Computed values

[DFT (PBEsol)] manganese sulfide (space group Cmc21, no. 36), N_S center, 1 out of 16: total spin moment m_s of the cell = 1 μ_B, maximum site-projected spin moment = 3.354 μ_B
[SevenNet-l3i5 (machine-learned potential)] GdPd2O4 (space group I41/a), neutral C interstitial, 28-atom cell, from the pure elements: energy of formation = 1.2 eV
[DFT (r2SCAN)] MgCoGe (space group P4/nmm, no. 129), Ir_Co center, 1 out of 8: a-axis length = 3.887 angstrom, c lattice constant = 6.125 angstrom, average bond length at the dopant site (4 nearest neighbors) = 2.461 angstrom, lattice volume change on a per-atom basis = 1.771 %
[mTASK] perovskite calcium stannate, Bi_Sn center, 1 out of 8: total spin moment m_s of the cell = 1 μ_B, maximum site-projected spin moment = 0.207 μ_B
[r2SCAN+SOC] PdCuZnAl (space group P4mm, no. 99), Ga_Zn center, 1 out of 8: substitution energy = 0.1 eV
[DFT (r2SCAN)] AgAuGa2Se4 (space group I-4, no. 82), Cd_Ga center (site 1 of 2), 1 out of 10: a-axis length = 5.959 angstrom, c lattice constant = 11.23 angstrom, average bond length at the dopant site (4 nearest neighbors) = 2.632 angstrom, lattice volume change on a per-atom basis = 1.024 %
[r2SCAN+SOC] Sc4RuAg3 (space group P4/mmm, no. 123): DOS near E_F (about ±0.4 eV) = 0.711 states/eV per atom
[vdW-DF3-opt2] TiV6Mo5 (space group Cmmm, no. 65), (010) surface, slab thickness = 6.5 Å: DOS near E_F (about ±0.2 eV) = 1.338 states/eV per atom
[r2SCAN+SOC] LaAuGa2 (space group R-3m, no. 166): DOS near E_F (about ±0.4 eV) = 0.431 states/eV per atom
[DFT (LDA)] MgY2Se3 (space group I4/mmm, no. 139) (remark: doubtful: it includes the strain energy of another functional's geometry): ΔE_f = -1.7 eV atom⁻¹
[DFT (PBEsol)] Magnéli phase Ti6O11, Bi_Ti center (site 5 of 6), 1 out of 12 (remark: doubtful): substitution energy = 5.5 eV
[optPBE-vdW] UTcC2 (space group Pnma), (001) surface, 11.0 Å film: DOS near E_F (about ±0.2 eV) = 1.503 states/eV per atom
[optB86b-vdW] Ba2CaMg3 (space group P4/mmm, no. 123): DOS near E_F (about ±0.4 eV) = 0.947 states/eV per atom
[PET-MAD-S 1.6 (machine-learned potential)] NbCu2 (space group P63/mmc, no. 194), (10-10) surface, slab thickness = 4.2 Å: E_surf = 2.1 J/m^2
[SevenNet-0 (machine-learned potential)] CsBaTeF (space group P4/nmm, no. 129) (remark: doubtful: it relaxed to a cell whose proportions differ from the given one's by over 8%): ΔE_f = -2.1 eV atom⁻¹
[DFT (r2SCAN)] Fe3Al2Si3 (space group P-1, no. 2), Mn_Al center (13-fold site), 1 out of 8 (remark: doubtful): total spin moment m_s of the cell = 4.002 μ_B, maximum site-projected spin moment = 3.366 μ_B